DFT results

[r²SCAN] Ba1 Ge1 Ni1 Si1 (Pm): average volume per atom = 21 A^3/atom
[PET-OMAD-S (machine-learned potential)] Al3 Nb2 Ta1 W6 (Immm) (remark: doubtful: it relaxed to a cell whose proportions differ from the given one's by over 8%): average volume per atom = 16 A^3/atom
[GGA-PBEsol] Ca2 Ga4 Ge1 Sn1 (Cmmm): average volume per atom = 21 A^3/atom
[r²SCAN] Mg3ZnCd2S3Se3 (Cm): average volume per atom = 25 A^3/atom